Calculated properties

OsZrSr2O6 [C2/m] / DFT (r2SCAN) / ΔHf: -2.8 eV atom⁻¹
Al3PtHf3Si2 [P-62m] / DFT (r2SCAN) / ΔHf: -0.8 eV atom⁻¹
Mg6Ir3Zn [C2/m] / DFT (r2SCAN) / ΔHf: -0.3 eV atom⁻¹
Fe5Sc2SiB2 [Pbam] / DFT (r2SCAN) / ΔHf: -0.3 eV atom⁻¹
PdRuCl6 [C2/m] / r2SCAN+rVV10 / ΔHf: -0.7 eV atom⁻¹
BiDySr2O6 [R-3] / DFT (r2SCAN) / ΔHf: -2.7 eV atom⁻¹
Rb3TeO4F [P-43m] / DFT (r2SCAN) / ΔHf: -1.8 eV atom⁻¹
OsCaO4 [Cmcm] / DFT (r2SCAN) / ΔHf: -1.9 eV atom⁻¹
La3P2Se [P-3m1] / r2SCAN+rVV10 / ΔHf: -2.0 eV atom⁻¹
WMgSrRaO6 [F-43m] / DFT (r2SCAN) / ΔHf: -2.9 eV atom⁻¹
Zn2InTaN4 [Pmn21] / DFT (r2SCAN) / ΔHf: -0.6 eV atom⁻¹
Sr3CaAu6Sn4 [R-3m] / DFT (r2SCAN) / ΔHf: -0.7 eV atom⁻¹
AgCuRb4P2 [C2/m] / r2SCAN+rVV10 / ΔHf: -0.4 eV atom⁻¹
PdFeAcH6 [P-6m2] / DFT (r2SCAN) / ΔHf: -0.3 eV atom⁻¹
PdMgCsF5 [Imma] / DFT (r2SCAN) / ΔHf: -2.8 eV atom⁻¹
Co2NiPt [Pmm2] / DFT (r2SCAN) / ΔHf: 0.0 eV atom⁻¹
SmPtGe2 [Immm] / DFT (r2SCAN) / ΔHf: -1.0 eV atom⁻¹
Sc4CoIn3 [P4/mmm] / DFT (r2SCAN) / ΔHf: -0.5 eV atom⁻¹
Ag2Mg2Ba [I4/mmm] / DFT (r2SCAN) / ΔHf: -0.2 eV atom⁻¹
C15H9Br2NO3 [P-1] / r2SCAN+rVV10 / ΔHf: 0.0 eV atom⁻¹
Ru3V2Si2 [R3m] / DFT (r2SCAN) / ΔHf: -0.6 eV atom⁻¹
AlInNi2La2 [Cm] / DFT (r2SCAN) / ΔHf: -0.5 eV atom⁻¹
SnCuSb [P3m1] / r2SCAN+rVV10 / ΔHf: 0.1 eV atom⁻¹
CsIF8 [P4/nmm] / DFT (r2SCAN) / ΔHf: -1.8 eV atom⁻¹